With DFT-PBEsol, we obtain for Ga2NAs in P3m1, trigonal (at p = 5 GPa) a lattice parameter a of 3.510 angstrom, a c-axis lattice parameter of 5.951 angstrom, a D_calc of 5.972 g/cm^3, an average nearest-neighbour interatomic distance of 2.065 angstrom and a mean distance between the arsenic site and the 4 closest atoms of 2.340 angstrom.
With DFT-PBEsol, we obtain for CoNiO2 in R-3m, rhombohedral (under uniaxial strain of +1.5% in the [0001] direction, other dimensions fixed) a DOS within ~0.2 eV of EF of 0.585 states/eV per atom, an average Fermi velocity of 1.492 10⁵ m/s, a degree of spin polarisation around EF of -98.68 %, a largest atomic spin magnetic moment of 2.312 Bohr magnetons, a strain energy Es of 1.805 meV atom⁻¹ and a σ (uniaxial, tension positive) of 4.982 GPa.
Calculations on Co2NiSi6 in Immm, orthorhombic (at p = 8 GPa) with DFT-PBEsol yield a DOS within ~0.2 eV of EF of 0.203 states/eV per atom.
With DFT (LDA), we obtain for Zn3SiTe in Pmmm, orthorhombic (remark: doubtful) a c-axis lattice parameter of 5.723 angstrom.